compound  space group  theory  result
In3Cu12Fe  P4/mmm  MACE-MPA-0 (machine-learned potential)  lowest optical phonon at the zone centre (negative if imaginary) 54.83 cm⁻¹
AuAgRb8Br6  Immm  DFT-r2SCAN  volume 42 Å³/atom